the intermetallic TaWMo₂(010) surface in Cmm2 (thickness t = 4.6 Å) was studied in MACE-MPA-0 (machine-learned potential), where its surface energy γ equals 2.72 J/m².
A (010) slab of titanium platinum silicide (TiPtSi₂) in Pmc2₁ (thickness t = 9.4 Å) was studied in DFT (LDA) (remark: doubtful: it includes the strain energy of another functional's geometry), where its surface energy γ equals 1.66 J/m².
A (10-10) slab of magnesium zinc cadmium telluride (Mg₃Zn₂CdTe₆) in P31m (thickness t = 13.4 Å) was studied in DFT (r2SCAN), where its surface energy γ equals 0.30 J/m².
the face-centered cubic Rh(111) surface (thickness t = 8.7 Å) was studied in DFT (r2SCAN) (remark: doubtful: it includes the strain energy of another functional's geometry), where its surface energy γ equals 2.20 J/m².
the K₂GeF₆(10-10) surface in P-3m1 (thickness t = 19.5 Å) was studied in RPBE (remark: doubtful: it includes the strain energy of another functional's geometry), where its surface energy γ equals 0.19 J/m².
Within DFT (PBE), the (010) surface of HfIn in Pnma (4.1 Å film) (remark: doubtful: it includes the strain energy of another functional's geometry) is found to have a surface energy γ of 1.16 J/m².
A (100) slab of zirconium vanadium silicide (ZrVSi₂) in Pmn2₁ (thickness t = 5.5 Å) was studied in DFT (LDA), where its surface energy γ equals 2.15 J/m².
Within DFT (PBE), the Cs₂ZrPAs(100) surface in Immm (thickness t = 7.8 Å) is found to have a surface energy γ of 0.25 J/m².
Within PET-MAD-S 1.6 (machine-learned potential), the ZrCuSiP(100) surface in P4/nmm (thickness t = 5.3 Å) is found to have a surface energy γ of 2.02 J/m².
Within PET-OMAD-S (machine-learned potential), the Ge₆SiC(11-20) surface in P3m1 (thickness t = 3.8 Å) is found to have a surface energy γ of 0.75 J/m².
The (010) surface of HfRuTiN3 in Imm2 (6.2 Å film) was studied in rev-vdW-DF2 (remark: doubtful: it includes the strain energy of another functional's geometry), where its surface energy γ equals 1.49 J/m².
A (110) slab of potassium magnesium manganese fluoride (K₂MgMnF₆) in C2/m (thickness t = 12.4 Å) was studied in DFT (PBE) (remark: doubtful: the cells may differ in a second way, such as a distortion that only some of them made, so their differences needn't come from the stated change), where its surface energy γ equals 0.28 J/m².